Crystal & Space group & System & Method & Remark & Result \\
\hline
SrSbO2Cl(010) slab & P2_1/m & 8.3 Å thick & r2SCAN & - & computed lowest direct bandgap 3.610 eV \\
La3CuSiS7 & P6_3 & - & PBEsol & - & computed largest Eg near the Fermi energy 1.649 eV; computed electronic gap between occupied and empty levels 1.649 eV \\
Ru4IrRh3Co6 & Pm & - & r2SCAN & doubtful: it includes the strain energy of another functional's geometry & ΔE_mix vs. R3m Ru2Rh2Co3 and R3m Ru2Ir2Co3 -3.159 meV per atom \\
Ti4Co7Ge6 & Im-3m & neutral Co vacancy (VCo) (6-fold site), 34-atom cell, chemical potentials of the pure elements & HSE06 & doubtful: it includes the strain energy of another functional's geometry & formation energy E_f 1.88 eV \\